DFT results

1. CaMg4Y (P-6m2), +0.8% biaxial strain in the (0001) plane: PET-OMat-S (machine-learned potential) E(ε) − E(0) 0.773 meV/atom, avg. in-plane stress (+ = tension) 0.567 GPa
2. boron nitride (P-6m2, no. 187), (0001) biaxial strain, ε = +2%: r2SCAN+rVV10 E(ε) − E(0) 23.22 meV/atom, avg. in-plane stress (+ = tension) 20.73 GPa
3. GeBiGa3Te7 (P3m1, no. 156), (0001) biaxial strain, ε = +1.5%: rVV10 E(ε) − E(0) 2.069 meV/atom, avg. in-plane stress (+ = tension) 0.631 GPa
4. MnFe2Co8Ni (Cmm2, no. 35), (001) biaxial strain, ε = -2.4%: SevenNet-l3i5 (machine-learned potential) E(ε) − E(0) 5.180 meV/atom, avg. in-plane stress (+ = tension) -3.226 GPa
5. NbOBrI, isolated sheet, biaxial in-plane strain ε = +1.5%: DFT-PBEsol E(ε) − E(0) 3.979 meV/atom, average in-plane stress σ2D (+ tensile, − compressive) 1.223 N/m
6. Ag2Sn3 (P-3m1, no. 164), uniaxial strain ∥ [11-20]: -1%: DFT-PBE (remark: doubtful) E(ε) − E(0) 0.304 meV/atom
7. ordered Cd0.5Zn0.5Te (P-4m2, no. 115), under biaxial strain of -3% in the (001) plane, other dimensions fixed: bond-order (force field) E(ε) − E(0) 17.04 meV/atom, avg. in-plane stress (+ = tension) -3.191 GPa
8. TaN (P63/mmc), -1.5% biaxial strain in the (11-20) plane, other dimensions held: SevenNet-l3i5 (machine-learned potential) E(ε) − E(0) 11.46 meV/atom, avg. in-plane stress (+ = tension) -11.47 GPa